Calculations on Au5PtBa6 in Cmmm, No. 65 with r²SCAN yield an absorption cross section per unit volume of a small sphere in water from 400 to 700 nm of 24 μm²/μm³ and an absorption cross section per unit volume of a small sphere in water from 700 to 1350 nm of 17 μm²/μm³. Calculations on In3La in Pm-3m, No. 221 with r²SCAN yield an absorption cross section per unit volume of a small sphere in water from 400 to 700 nm of 17 μm²/μm³ and an absorption cross section per unit volume of a small sphere in water from 700 to 1350 nm of 3.3 μm²/μm³.